DFT results

compound  symmetry  system  functional  result
CdC4N2H4Cl2  C2/m  (100) surface, 17.3 Å film  DFT-r2SCAN  electron affinity χ 4.01 eV
NbSe2  P-6m2  -  rev-vdW-DF2  DOS within ~0.4 eV of E_F 0.754 states/eV per atom
Ba2O7V2  C2/m  -  DFT-HSE06  E_f -2.87 eV per atom
Ta4NbVN6  P-6  neutral Ta vacancy (site 1 of 3), 36-atom cell  DFT-PBEsol  DOS within ~0.4 eV of E_F 0.247 states/eV per atom